Simulation summary

Bi4SeSTe4 (C2/m), ordered, space group C2/m, 100% unlike pairs / PET-MAD-S 1.6+D3(BJ) (machine-learned potential) / bulk modulus K 30 GPa